- Ga1 Zn1 Zr4 [#97], Sn_Ga center, 1 in 4: PBEsol substitution energy 0.17 eV
- B1 Ge1 Nb2 [#194], Ga_Ge center, 1 in 8: PBEsol (remark: doubtful) substitution energy 0.28 eV